Simulation summary

| compound | space group | case | method | remark | result |
|---|---|---|---|---|---|
| Ca6Sr | R-3 | - | PET-OMat-S (machine-learned potential) | - | minimum optical phonon frequency ω_min at the Γ point (imaginary modes negative) 36.06 cm^-1 |
| AlCo2 | P6_3/mmc | - | MACE-MPA-0 (machine-learned potential) | - | minimum optical phonon frequency ω_min at the Γ point (imaginary modes negative) -153.5 cm^-1 |
| Na2H11PO8 | Pmn2_1 | +3% [100] uniaxial strain, lateral dimensions fixed | rVV10 | - | minimum optical phonon frequency ω_min at the Γ point (imaginary modes negative) 57.18 cm^-1 |
| Tl2IrBr5 | P4/mmm | - | MACE-MPA-0 (machine-learned potential) | - | minimum optical phonon frequency ω_min at the Γ point (imaginary modes negative) -53.50 cm^-1 |
| GeSb2Se4 | I-4m2 | - | MACE-MPA-0 (machine-learned potential) | - | minimum optical phonon frequency ω_min at the Γ point (imaginary modes negative) -105.1 cm^-1 |
| CuHfZr | I4mm | - | PET-OMat-S (machine-learned potential) | - | minimum optical phonon frequency ω_min at the Γ point (imaginary modes negative) 126.0 cm^-1 |
| NiPtIr2 | Pmm2 | - | MACE-MPA-0 (machine-learned potential) | - | minimum optical phonon frequency ω_min at the Γ point (imaginary modes negative) 88.49 cm^-1 |
| Al2Cu2FeMnTi2 | P-4m2 | - | MACE-MPA-0 (machine-learned potential) | - | minimum optical phonon frequency ω_min at the Γ point (imaginary modes negative) 103.3 cm^-1 |
| Al8Ni2PtIrW4 | Fmm2 | - | MACE-MPA-0 (machine-learned potential) | doubtful: it relaxed to a cell whose proportions differ from the given one's by over 8% | minimum optical phonon frequency ω_min at the Γ point (imaginary modes negative) -53.78 cm^-1 |
| RbSnTe2 | I4/mcm | - | SevenNet-l3i5 (machine-learned potential) | - | minimum optical phonon frequency ω_min at the Γ point (imaginary modes negative) -54.96 cm^-1 |
| Zn2SnTe3 | P-3m1 | - | HSE | - | minimum optical phonon frequency ω_min at the Γ point (imaginary modes negative) -25.93 cm^-1 |
| Ca2RuNbO6 | C2/m | - | MACE-MPA-0 (machine-learned potential) | - | minimum optical phonon frequency ω_min at the Γ point (imaginary modes negative) 87.27 cm^-1 |
| Ag2CdMgCs2S4 | C222 | - | SevenNet-0+D3(BJ) (machine-learned potential) | - | minimum optical phonon frequency ω_min at the Γ point (imaginary modes negative) 27.39 cm^-1 |
| Al2Ir2FeMnZr2 | P-4m2 | - | GGA-PBEsol | - | minimum optical phonon frequency ω_min at the Γ point (imaginary modes negative) 108.2 cm^-1 |
| Sn2Cu3Pd3 | Pmmm | - | r²SCAN | - | minimum optical phonon frequency ω_min at the Γ point (imaginary modes negative) 72.48 cm^-1 |
| Pt6TaSb | P4/mmm | - | HSE | - | minimum optical phonon frequency ω_min at the Γ point (imaginary modes negative) 24.70 cm^-1 |
| HfZnO3 | R3c | - | HSE | - | minimum optical phonon frequency ω_min at the Γ point (imaginary modes negative) 83.38 cm^-1 |
| K2TcFCl5 | I4mm | - | GGA-PBEsol | - | minimum optical phonon frequency ω_min at the Γ point (imaginary modes negative) -34.86 cm^-1 |
| InB4N5 | I-4 | - | SevenNet-l3i5 (machine-learned potential) | - | minimum optical phonon frequency ω_min at the Γ point (imaginary modes negative) 232.9 cm^-1 |
| C20H14F4O4 | P-1 | pressurized to 1 GPa | CHGNet 0.3.0+D3(BJ) (machine-learned potential) | - | minimum optical phonon frequency ω_min at the Γ point (imaginary modes negative) 27.60 cm^-1 |
| BaLi2GeO4 | I-42m | - | rigid-ion Morse (force field) | - | minimum optical phonon frequency ω_min at the Γ point (imaginary modes negative) 130.4 cm^-1 |
| Ag5Ti2 | I4/mmm | - | EAM (force field) | - | minimum optical phonon frequency ω_min at the Γ point (imaginary modes negative) 50.47 cm^-1 |
| LiLuS2 | R-3m | - | GGA-PBEsol | - | minimum optical phonon frequency ω_min at the Γ point (imaginary modes negative) 155.5 cm^-1; orientationally averaged electronic relative permittivity ε_r,∞ 6.318; zero-frequency electronic refractive index (directional average) 2.514; double refraction (n_e − n_o) -0.270 |
| KrF3 | P2_1/c | pressurized to 0.5 GPa | rVV10 | - | minimum optical phonon frequency ω_min at the Γ point (imaginary modes negative) 35.48 cm^-1 |